DFT results

LAK gives the (010) surface of orthorhombic ZnGeN2 [Pna21] (9.6 Å film) an ionization potential of 6.2 eV.
PBEsol+DMFT gives the O_N defect in Co3CdN [Pm-3m] (1 in 7) a largest long-lived d-shell local moment in the paramagnetic state of 0.926 μ_B and a largest instantaneous d-shell magnetic moment of 1.573 μ_B.
GGA-PBEsol predicts that BaSrAg2Zn2 [P-3m1] has a calculated E_gap of 0.0 eV.
GFN1-xTB (tight binding) gives PbGeSi16C2 [Cm] (remark: doubtful: it includes the strain energy of another functional's geometry) a mixing energy relative to GeSi8C and PbSi8C in the R3m structure of -20.66 meV/atom.
HSE06 gives a film, in (100) orientation, of Ir2CoNi (about 7 Å thick, with Fe for the outermost Co) a calculated E_gap of 0.0 eV.
r²SCAN predicts that a Zr3MoRu2Si3(0 1 0) slab [Amm2] (17.7 Å film) has a density of electronic states g(E) within roughly 0.2 eV on either side of the Fermi level of 0.483 states/eV per atom.
r²SCAN predicts that an IrRhPd(10-10) slab [P-3m1] (4.7 Å film) has a density of electronic states g(E) within roughly 0.2 eV on either side of the Fermi level of 1.460 states/eV per atom.
r²SCAN gives the C_N defect (next to 3 V and 3 Zr) in ZrTiVN3 [P3m1] (16.7% C) a lattice parameter along the a axis of 3.078 angstrom, a c-axis lattice parameter of 7.448 angstrom, an average bond length at the dopant site (6 nearest neighbors) of 2.163 angstrom and a relative change in mean atomic volume of 1.079 %.
r²SCAN gives a GdNbO4(1 1 0) slab [C2/c] (14.4 Å film) a largest on-site spin moment of 6.935 μ_B.
HSE06 gives the (311) surface of Pd3In [Pm-3m] (7.2 Å film) (remark: doubtful: it includes the strain energy of another functional's geometry) a surface formation energy of 1.4 J/m².
r²SCAN+SOC gives a SrCuGaN(1 0 0) slab [P4/nmm] (15.0 Å film) a calculated E_gap of 0.0 eV.
r²SCAN predicts that the S_Se defect (site 1 of 2) in Y4AsSe3 [Cmmm] (1 in 12) has a ΔE_sub of -0.3 eV.